LDA (VWN) run on rhombohedral CsIBr₆ [R3̄m] (remark: doubtful) finished: CBM effective mass = 0.43 m_e